GaAlSb2 (space group P-4m2), Fe on Al's site, an ordered alloy by r²SCAN+rVV10 => Q$_{Bader}$(Fe), q = 0 0.56 e, Q$_{Bader}$(Fe), q = -1 0.49 e